Compound; Symmetry; System; Method; Remark; Result
bare SnO2(110) in the rutile structure; -; ordered monolayer of the thiol C11H24OS (R-SH → RS* + H*, R = 11-hydroxyundecyl, H* on a surface anion), coverage 2.33 molecules nm⁻², 1 per surface cell; optB88-vdW on rev-vdW-DF2 geometries; "not checked against measurements; sensitive to the slab's thickness"; monolayer formation energy per molecule from the uncoated substrate and the vapor (negative values favorable) -3.26 eV
added chlorine atom in amorphous Ta4N; -; for 50% equilibrium filling of the most stable site under ideal Cl2 gas, averaged over the simulated samples; PBEsol on rescaled r²SCAN geometries; "not checked against measurements; a most stable site has a host atom moved to another place, and a lower one may have been missed; a learned potential made the glass"; "log₁₀(p/bar) of the gas at 25 °C -8.4; log₁₀(p/bar) of the gas at 100 °C -4.9; log₁₀(p/bar) of the gas at 400 °C 1.3"
GaP; F-43m; recoiling Ga atom, bonded to 4 P, 144-atom cell at 0 K, kicked about 3° off [110], 38° from pointing at a bonded neighbour, on a line that passes 0.2 Å from the Ga atom 3.9 Å ahead; r²SCAN molecular dynamics; -; "maximum kinetic energy of any atom other than the PKA at a recoil energy of 6.91 eV 1.4 eV; maximum kinetic energy of any atom other than the PKA at a recoil energy of 8.29 eV 1.6 eV; maximum kinetic energy of any atom other than the PKA at a recoil energy of 9.95 eV 2.1 eV; maximum kinetic energy of any atom other than the PKA at a recoil energy of 11.9 eV 2.2 eV; maximum kinetic energy of any atom other than the PKA at a recoil energy of 13.1 eV 2.5 eV; maximum kinetic energy of any atom other than the PKA at a recoil energy of 14.3 eV 2.6 eV"
gas-phase protolysis Nb((CH3)3CN)(N(CH3)2)3 + (CH3)2NNH2 → Nb(CH3N(CH3)NH)((CH3)3CN)(N(CH3)2)2 + HN(CH3)2; -; -; ωB97X-D3(BJ); -; "newly formed Nb–N bond distance in product 1 2.00 Å; Mayer bond order between the newly bonded Nb and N atoms in the first product 0.88; first product's Hirshfeld charge on niobium 0.76 e; r_H–N (new bond in product 2) 1.01 Å; H–N Mayer bond order in the second product (new bond) 0.98"
F-43m AlSb containing 2.7×10²⁰ cm⁻³ of Si_Sb defects (1.56% of Sb sites); -; periodic impurity array (q = 0), undoped r2SCAN+rVV10 latt. params., w/o SOC; TASK on r²SCAN geometries; the same calculation in HSE06 missed its lab check; "m*_opt (holes) 0.400 m_0; unscreened plasma frequency 0.960 eV"
gas-phase ligand exchange between RhH2Cl and AlH3 to form RhH3 and AlH2Cl; -; -; PW6B95-D3(BJ)//ωB97X-D3(BJ); not checked against measurements; ΔrH(298 K) -123.9 kJ/mol
reaction Pt(CH2)(CH3)2(Cp)* → Pt(CH3)2(Cp)* + CH2* on Pt(111); -; -; harmonic transition-state theory on rev-vdW-DF2; "this method missed its lab check on barriers; an adsorbate's ring lies on the surface, and has nearly left its metal"; "log10 k_fwd (s⁻¹) at 200 °C 10.7; log10 k_fwd (s⁻¹) at 300 °C 11.1; log10 k_fwd (s⁻¹) at 400 °C 11.4; log10 kb (s⁻¹ per site, unit coverages) at 300 °C 6.5"
beta-silicon nitride; -; Pd(Si), charge +1, spin 1/2, about Cs symmetry, nucleus: Si with 4 N at 1.72 to 1.73 Å, 3.15 Å from the atom with the most spin, mean of 2 alike; DD-PBE0 on HSE06 geometries; -; atomic spin population (Voronoi partitioning) 0.005 electrons
SiO2 on the polar faces of 4H-SiC; -; "interstitial C (charge +2; 6.8 Å into the 4H-SiC from the interface at the Si face (0001) of 4H-SiC; nearest its centre are C at 0.0 Å, C at 1.3 Å and Si at 1.9 Å) in a stack"; PBEsol on HSE06 geometries; "atoms' shifts narrowly missed their lab check; one small model of the interface"; "defect-induced initial-state C 1s CLS of a single atom at 1.3 Å from the centre of the defect 2.54 eV; initial-state ΔBE(Si 2p) due to the defect (single atom, lower ΔBE of 2 site types 1.9 Å from defect center) 1.09 eV; defect-induced ΔEB(Si 2p) (initial state, one atom 1.9 Å from the defect center, higher of 2 distinct values there) 1.29 eV; defect-induced ΔEB(Si 2p) (initial state, averaged over 2 atoms 2.6 Å from the defect center) 1.18 eV; defect-induced ΔEB(C 1s) (initial state, averaged over 2 atoms 2.7 Å from the defect center) 0.81 eV; defect-induced ΔEB(C 1s) (initial state, averaged over 2 atoms 2.8 Å from the defect center) 0.92 eV"
amorphous In-Ga-Zn oxide (In:Ga:Zn = 2:1:1); -; "In atom (bonded to 6 O; 3.95 Å from the defect) at an O vacancy with one H 2.1 Å away (charge -1; as H on metal; the missing O was bonded to 2 In and 1 Ga; the metals nearest to the vacant site are Ga at 1.5 Å, In at 1.7 Å, In at 2.3 Å, Ga at 3.8 Å and In at 3.9 Å)"; LAK on r²SCAN geometries; "such values missed their lab check, which had only other elements; a learned potential made the glass; metals trap two of the electrons, and in HSE06 such forms are almost never as stable as charge +1"; nuclear quadrupole interaction constant C_Q(¹¹⁵In) 107 MHz
cubic strontium titanate; -; Ce(Sr); DD-RSH-CAM; not checked against measurements; "zero-phonon line energy E_ZPL for capture of an electron by the defect with charge +2 2.42 eV; dFC (electron capture, initial charge state +2) 1.36 eV; average phonon energy ⟨ħω⟩ for electron trapping at a defect of charge +2 61 meV; lower-bound estimate of the Huang–Rhys parameter S for electron trapping in charge state +2 22.4; classical barrier for electron capture by multiphonon emission at a center of charge +2 0.21 eV; free-to-bound emission peak (radiative electron capture, initial q = +2) 1.07 eV"
BaF2 surface with (111) orientation; -; reaction Ba* + PMe3(g) → Ba(PMe3)* at a top Ba atom (originally bonded to 7 F), 1.48 nm² slab cell; r²SCAN+rVV10; not checked against measurements; reaction energy of the ligand's uptake -0.58 eV
diamond cubic silicon; -; nearest-neighbor Ga(Si)–Mn(i) pair, charge +1, spin 5/2, about C3v symmetry, nucleus: Si with 4 Si at 2.35 to 2.36 Å, 4.48 Å from the atom with the most spin, mean of 6 alike; r²SCAN on HSE06 geometries; the isotropic part lacks core polarization; "isotropic part of the ²⁹Si hyperfine tensor -1.56 MHz; ²⁹Si anisotropic HFCC A_aniso (A∥ = A_iso + 2A_aniso) -0.24 MHz"
uncovered (100) face of Si0.5Ge0.5, reconstructed into asymmetric dimers with primitive (2×2) periodicity; -; "O atom (in O3Ru; bonded to Ru, and to Si of the surface) of reacted RuO4 (split into ORu (on Ge and Si), 2 × O (on Ge and Si) and O (on Si)), θ = 0.82 nm⁻²"; r²SCAN+rVV10; "one random arrangement of the alloy; other products may be lower"; "oxygen–ruthenium bond length 2.01 Å; adsorbate–surface O–Si bond length 1.62 Å; height relative to the topmost heavy atom of the surface before adsorption 0.3 Å"
slab model of the tetragonal Hf0.5Zr0.5O2 (100) surface (P42/nmc, free-standing, 8 cation layers); -; indices on the 3.6×3.6×5.2 Å cell, Hf/Zr in alternate planes, per face and 37 Å² cell 1 × (3 O swapped for 2 N); r²SCAN+rVV10; "not checked against measurements; it may have no barrier to the lower form; only metastable"; "vertical distance from cation layer 1 to cation layer 2, counted from the face where the vacuum level is higher 1.659 Å; vertical distance from cation layer 2 to cation layer 3, counted from the face where the vacuum level is higher 1.697 Å; vertical distance from cation layer 3 to cation layer 4, counted from the face where the vacuum level is higher 1.841 Å; vertical distance from cation layer 4 to cation layer 5, counted from the face where the vacuum level is higher 1.814 Å; vertical distance from cation layer 5 to cation layer 6, counted from the face where the vacuum level is higher 1.775 Å; vertical distance from cation layer 6 to cation layer 7, counted from the face where the vacuum level is higher 1.934 Å"
amorphous SiO2 with 4.1 OH per nm²; -; band of the O-H stretch of weakly hydrogen-bonded OH bonded to Si (2 modes per cell) at the reacting site before the step O-H* + O-MoOCl3* → (O)2MoOCl2* + HCl (earlier: MoOCl4 binds at O-H and loses Cl as HCl), 1.5 nm² cell; PBEsol; "not checked against measurements; one small patch, and a learned potential made the glass"; IR intensity per cell with the field normal to the surface 120 km/mol
pristine Co(0001); -; "surface Co atom (bonded to 9 Co, and to C and O of the adsorbate; level with the adsorbate-free surface's top heavy atom; one of 3 alike) beside intact adsorbed tricarbonyl(1,3-cyclohexadiene)ruthenium, θ = 1.19 nm⁻²"; RPBE ΔSCF on r²SCAN+rVV10 geometries; "its lab check passed, but had no case like this; its calibration, in a metal, may not carry over; about the mean of a spin-split line"; Co 2p3/2 binding energy (referenced to the Fermi level, calibrated to one measured line) 778.19 eV
lone calcium adatom on suspended monolayer 1H-MoSe2 with one Mo and three of its coordinating Se atoms missing, cut from the upper surface; -; adatom binding site reached from the lower side; r²SCAN+rVV10; this method missed its lab check; vertical displacement from the sheet midplane, upward positive -1.98 Å
gas-phase abstraction SiH(N(CH3)2)3 + Cl → SiH(N(CH2)(CH3))(N(CH3)2)2 + HCl; -; -; PBE0-D3(BJ)//ωB97X-D3(BJ); -; ΔrH(298 K) -56.8 kJ/mol
(0001)-oriented α-Al2O3 with a hydroxylated surface (15.3 bridging OH sites/nm²); -; "band of the rock of CH3 bonded to Si (mixed with the antisymmetric Si-C stretch of CH3 bonded to Si; Al-O stretch of OH bonded to two Al; the 3rd highest in wavenumber of 3 such; 2 modes per cell) at the reacting site after the step O-H* + SiMe3(NMe2) → O-SiMe3* + HNMe2, 1.4 nm² per periodic cell"; PBEsol; "not checked against measurements; the product may have lower forms"; IR intensity per cell with the field normal to the surface 25 km/mol
GaN (wurtzite), Sr content 12.5% and Ge content 12.5% of cation sites; -; σ = 0, Ga36Sr6Ge6N48 SQS (one configuration), homogeneous P reversal, wurtzite → h-BN-like → inverted wurtzite; PBEsol; not checked against measurements; "polarization reversal barrier 401.3 meV per formula unit; total energy change on polarization reversal with the dopant configuration frozen -5.5 meV per formula unit; spontaneous polarization Ps (half the switched charge along c) 125.7 μC/cm2"
oxidative attack of H2O2 on the Ge–Si bond of the Ge(SiH3)2(OH)–SiH3 cluster model of SiGe in water; -; with 3 extra water molecules treated explicitly, 1 mol L⁻¹ etchant, oxidation via a multistep mechanism; r²SCAN-D4/SMD//B3LYP-D4; "this method missed its lab check; ωB97M-V's barriers for Ge and SiGe are far above those from measured etch rates"; "Gibbs free energy of activation ΔG‡ at 25 °C for the greatest climb from the reactants or any previously reached minimum 65.5 kJ/mol; log10 of the Eyring rate constant per bond (s⁻¹) at 25 °C and 1 M etchant 1.3"
ordered ZnSe0.25S0.75; P-43m; N(S), atomically ordered alloy, growth limit most favourable to defect formation, nitrogen and sulfur chemical potentials of -1.03 and -1.97 eV, respectively, measured from the elements; r²SCAN with HSE06 band edges; not checked against measurements; "ΔEf(q = +2) with the Fermi energy at the VBM 3.25 eV; ΔEf(q = +1) with the Fermi energy at the VBM 3.12 eV; ΔEf(q = -1) with the Fermi energy at the VBM 3.16 eV; defect formation energy E^f for a mid-gap Fermi level 1.64 eV"
IrCl(CO)3 on CO-precovered Ir(111) (5.8 CO/nm²); -; slab cell with a surface area of 1.03 nm²; rev-vdW-DF2; the layer rearranges into a higher form than its reference, and a lower one may exist; "net atoms-in-molecules (AIM) charge of the adsorbate -0.41 e; Δφ on adsorption 0.11 eV; highest adsorbate normal-mode frequency (harmonic approximation) 2033 1/cm"
ferroelectric lithium niobate; R3c; Pd(Nb); r²SCAN with HSE06 band edges; "a charge may not be stable; such peaks were too low in GaN"; PL band maximum ħω_max for radiative capture of a VBM hole in charge state -2 2.23 eV
amorphous Ga-Zn oxide (Ga:Zn = 1:5); -; O atom (neighbours Zn at 1.87 Å (which has 4 O), Zn at 1.91 Å (4 O), Zn at 2.01 Å (4 O), Zn at 2.02 Å (4 O)), defect-free, quenched sample 6, 1 eV broadening, energy scale calibrated to ZnO's measured peak; LAK with a full core hole on r²SCAN geometries; "not checked against measurements; a learned potential made the glass"; "maximum cross-section σ_max of the 1st of 2 O K-edge absorption peaks 1.09 Mb; O K-edge XANES peak height (absolute cross section, 2nd of 2 peaks) 0.48 Mb"
individual platinum adatom on the surface of monolayer 1T-HfSe2; -; -; HSE06//r²SCAN+rVV10; the same calculation in r2SCAN+rVV10 missed its lab check on barriers; adatom migration barrier for hopping in the most favorable direction 0.633 eV
vapor-phase conversion of MoBr4 to Mo(CH3N(CH3)NH)Br3 by protonolysis with (CH3)2NNH2 (byproduct HBr); -; -; ωB97X-D3(BJ); -; "newly formed Mo–N bond distance in product 1 1.91 Å; Mayer bond order between the newly bonded Mo and N atoms in the first product 1.42; first product's Hirshfeld charge on molybdenum 0.52 e; r_H–Br (new bond in product 2) 1.42 Å; H–Br Mayer bond order in the second product (new bond) 0.99"
a-GaZnO (Ga:Zn = 1:2); -; "O atom (neighbours Ga at 1.83 Å (which has 4 O), Zn at 1.91 Å (4 O), Zn at 1.95 Å (4 O); 3.77 Å from the defect) at an O vacancy holding one H (charge -1; as H on metal; the missing O was bonded to 4 Zn; nearest metals Zn at 1.8 Å, Zn at 1.8 Å, Zn at 2.0 Å, Zn at 2.2 Å and Ga at 3.1 Å)"; HSE06 on r²SCAN geometries; "such values missed their lab check; a learned potential made the glass; it may ionize in a larger cell; metals trap two of the electrons, and in HSE06 such forms are almost never as stable as charge +1"; "C_Q(¹⁷O) 4.40 MHz; η (EFG) 0.80"
CO adsorbed on Ru/Si-terminated CsCl-type RuSi(110) precovered with 8.2 SiCl per nm²; -; slab cell with a surface area of 0.97 nm²; optB88-vdW//rev-vdW-DF2; "the same calculation in rev-vdW-DF2 missed its lab check on clean surfaces; the layer rearranges into a lower form than its reference; the search may have missed a lower arrangement of the layer; the layer is metastable"; "Ead (negative = bound) -0.77 eV; E_ads − E_ads(clean surface), positive if weaker 0.95 eV"
the gas-phase oxidative addition Mo(CO)5 + GeH4 → MoH(GeH3)(CO)5; -; -; ωB97X-D3(BJ); a species has a lower, rearranged form; Hirshfeld charge on Mo in the product 0.18 e
thermal ALD of Cu on Cu(111) from Cu(P(CH3)3)Cp, then chd; -; doses: 10 Pa for 2 s then 100 Pa for 10 s, with 5 s purges, chd: 1,3-cyclohexadiene; a mean-field microkinetic model on r²SCAN+rVV10//rev-vdW-DF2 (worse than guessing on published processes); "this model missed its lab check; the precursor already loosens a ligand as it lands; the model has no sink for the precursor's carbon, so any that stays limits growth; no growth of Cu, with solid C favoured; that may be false, as this functional puts deposition too far uphill"; net Cu growth per cycle at 200 °C 0.00 atoms/nm²